P213 ZrOS(110) on Ia-3d Y3Al5O12(110) by r²SCAN+rVV10 -> W_sep 1.83 J m-2, shortest nearest-neighbour distance across the interface 1.84 Å, interface dipole 1.32 eV
I4/m Ba2CaWO6(001) covered by Pm-3m YPt3(100) by r²SCAN+rVV10 (remark: this method failed a lab check: work of separation) -> W_sep 2.21 J m-2
P63/mmc MoTe2(0001) covered by P42/mnm MgH2(100) by r²SCAN+rVV10 -> W_sep 0.23 J m-2, shortest nearest-neighbour distance across the interface 3.06 Å, interface dipole 0.17 eV
I-42d AgGaS2(101) covered by Cmcm HfGe2(021) by r²SCAN+rVV10 (remark: this method failed a lab check: work of separation) -> W_sep 1.18 J m-2
Ta(110) in contact with KBr(110) by r²SCAN+rVV10 (remark: this method failed a lab check: a work of adhesion's change between two substrates) -> W_sep 0.56 J m-2, W_adh (upper limit 2 × metal surface energy) 0.56 J m-2, contact angle 143 deg
C2/m TaAs2(20-1) on P21/c Pb2O3(10-1) by r²SCAN+rVV10 (remark: this method failed a lab check: work of separation) -> W_sep 2.05 J m-2
R3m GeTe(11-20) covered by P2/c InNbO4(110) by r²SCAN+rVV10 -> W_sep 0.78 J m-2, shortest nearest-neighbour distance across the interface 1.85 Å, interface dipole -0.07 eV
P63/mmc Zr(10-10) on I4/m Ga2Te5(100) by r²SCAN+rVV10 (remark: this method failed a lab check: work of separation) -> W_sep 2.89 J m-2
I-42d SiO2(001) covered by I-42d ZnGeAs2(100) by r²SCAN+rVV10 -> W_sep 0.95 J m-2, shortest nearest-neighbour distance across the interface 1.91 Å, interface dipole -1.97 eV
Ti(0001) in contact with PbWO4(001) by r²SCAN+rVV10 (remark: the interface didn't stay intact; this method failed its lab check) -> W_sep 3.08 J m-2, W_adh (upper limit 2 × metal surface energy) 3.08 J m-2, contact angle 74 deg
P-4m2 AlInAs2(100) [zincblende (110)] covered by P4/nmm BaHBr(001) by r²SCAN+rVV10 -> W_sep 0.20 J m-2, shortest nearest-neighbour distance across the interface 2.58 Å, interface dipole -0.13 eV
Pbca HfO2(011) covered by Fm-3m ZrO2(110) by r²SCAN+rVV10 -> W_sep 2.30 J m-2, shortest nearest-neighbour distance across the interface 1.94 Å, interface dipole -0.61 eV
P-4m2 Ga2AsP(100) [zincblende (110)] covered by Fd-3m Ag2MoO4(110) by r²SCAN+rVV10 -> W_sep 1.12 J m-2, shortest nearest-neighbour distance across the interface 1.92 Å, interface dipole -0.06 eV
P63/m Si3N4(10-10) covered by P63/mmc Zr(0001) by r²SCAN+rVV10 (remark: this method failed a lab check: work of separation) -> W_sep 3.55 J m-2
P-3m1 BaMg2P2(0001) covered by P21/c MoO2(10-1) by r²SCAN+rVV10 (remark: this method failed a lab check: work of separation) -> W_sep 0.94 J m-2
I-42d CuGaSe2(101) covered by P31c Ge3N4(10-10) by r²SCAN+rVV10 -> W_sep 1.02 J m-2, shortest nearest-neighbour distance across the interface 1.88 Å, interface dipole -0.02 eV
C2/c LuNbO4(110) covered by P-62m Pd2Si(10-10) by r²SCAN+rVV10 (remark: this method failed a lab check: work of separation) -> W_sep 1.04 J m-2
Fm-3m CeO2(111) covered by P-3m1 Sb2Te(0001) by r²SCAN+rVV10 (remark: this method failed a lab check: work of separation) -> W_sep 0.33 J m-2
F-43m GaSb(111)A covered by P-3m1 CaMg2As2(0001) by r²SCAN+rVV10 -> W_sep 1.01 J m-2, shortest nearest-neighbour distance across the interface 2.57 Å, interface dipole -1.02 eV
I-42d CdSnP2(101) covered by I-42d AgInS2(101), lattice match 2 by r²SCAN+rVV10 -> W_sep 0.93 J m-2, smallest atom-to-atom distance between the two slabs 2.11 Å, interface dipole 0.79 eV
Y(0001) on MoB(112) (α-MoB structure) by r²SCAN+rVV10 -> W_sep 3.65 J m-2, W_adh (upper limit 2 × metal surface energy) 2.42 J m-2, contact angle 0 deg, film–substrate separation 2.00 Å
P4mm PbTiO3(100) covered by Pnma SrH2(001) by r²SCAN+rVV10 -> W_sep 1.42 J m-2, shortest nearest-neighbour distance across the interface 1.81 Å, interface dipole -0.02 eV
Ce(001) in contact with Ti-terminated Ti5Si3(10−11) by r²SCAN+rVV10 -> W_sep 2.91 J m-2, W_adh (upper limit 2 × metal surface energy) 2.91 J m-2, contact angle 7 deg, film–substrate separation 1.91 Å
R-3m LaCuO2(01-12) covered by Fm-3m TaC(100) by r²SCAN+rVV10 (remark: this method failed a lab check: work of separation) -> W_sep 1.30 J m-2
P42/n Nb3Si(100) on P4/nmm ZrS(001) by r²SCAN+rVV10 -> W_sep 2.13 J m-2, shortest nearest-neighbour distance across the interface 2.46 Å, work function of Nb3Si minus that of ZrS 0.31 eV
Ir(001) in contact with YTaO4(010) by r²SCAN+rVV10 (remark: this method failed a lab check: a work of adhesion's change between two substrates) -> W_sep 1.16 J m-2, W_adh (upper limit 2 × metal surface energy) 1.16 J m-2, contact angle 132 deg
Pm-3m CoGa(110) covered by C2/m TiO(201) by r²SCAN+rVV10 -> W_sep 2.49 J m-2, shortest nearest-neighbour distance across the interface 1.92 Å, work function of TiO minus that of CoGa -1.98 eV
Pnma TlAgTe(100) on F-43m ZnS(100) by r²SCAN+rVV10 -> W_sep 0.55 J m-2, shortest nearest-neighbour distance across the interface 2.57 Å, interface dipole -0.42 eV
P63/mmc Ti(0001) on R-3m CaGa2As2(10-14) by r²SCAN+rVV10 (remark: this method failed a lab check: work of separation) -> W_sep 2.22 J m-2
P-4m2 Ga2AsP(001) [zincblende (100)] covered by C2/m As2Te3(001) by r²SCAN+rVV10 -> W_sep 0.79 J m-2, shortest nearest-neighbour distance across the interface 2.39 Å, interface dipole -0.28 eV
Pm-3m NbO(110) on Fddd InOF(101) by r²SCAN+rVV10 (remark: this method failed a lab check: work of separation) -> W_sep 2.13 J m-2
P42/mnm TiO2(110) covered by I-42d ZnSnSb2(101) by r²SCAN+rVV10 -> W_sep 0.43 J m-2, shortest nearest-neighbour distance across the interface 2.00 Å, interface dipole -0.47 eV